With TPSSh, we obtain for Bi substituting for Se (site 1 of 2) in BeZnSe2 [Pna21] (1 in 16) a computed largest gap near EF of 1.745 eV, a computed occupied-unoccupied gap of 0.593 eV, a total magnetic moment per cell of 1 μ_B and a maximum local spin moment of 0.309 μ_B.
Calculations on monoclinic CdHg2S3 [Cc] with r²SCAN+D3(BJ) yield a computed largest gap near EF of 0.372 eV and a computed occupied-unoccupied gap of 0.372 eV.
Calculations on La substituting for Y in Y6MoO12 [R-3] (8.33% La) with DD-r²SCANH yield a computed largest gap near EF of 4.509 eV and a computed occupied-unoccupied gap of 4.509 eV.
Calculations on In substituting for Zn in SrZnOTe [P21] (1 in 8) with r2SCAN yield a computed largest gap near EF of 1.085 eV and a computed occupied-unoccupied gap of 0.382 eV.